Calculated properties

r2SCAN+rVV10 run on CsTl₄I₅ in R3̄m finished: cell volume per atom = 38.8 Å³ per atom
DFT-r2SCAN run on LiGaF4 in P3 finished: density ρ = 4.09 g/cm^3, energy relative to competing phases = 44 meV/atom, cohesion energy = 4.29 eV atom⁻¹